Computed values

15R-SiC (space group R3m), +1.6% uniaxial strain along [11-20]
functional: revPBE0
lowest optical phonon at the zone centre (negative if imaginary): 168.4 cm⁻¹

B₇N₅P₂ (space group I4̄m2), pressurized to 5 GPa
functional: r²SCAN
lowest optical phonon at the zone centre (negative if imaginary): 219.3 cm⁻¹
mean lattice thermal conductivity at 300 K: 193.1 W/(m K)
lattice thermal conductivity across the c axis at 300 K: 234.0 W/(m K)
mean lattice thermal conductivity at 300 K with a single isotope of each element: 219.2 W/(m K)

intermetallic MgFePt₂ (space group P4/mmm), +1% equibiaxial strain in (001)
functional: SevenNet-l3i5 (machine-learned potential)
remark: doubtful: it relaxed to a cell whose proportions differ from the given one's by over 8%
lowest optical phonon at the zone centre (negative if imaginary): 67.72 cm⁻¹

PdSb2 (space group Pnnm), +2.4% uniaxial strain along [010], other dimensions held
functional: PBEsol
lowest optical phonon at the zone centre (negative if imaginary): 69.15 cm⁻¹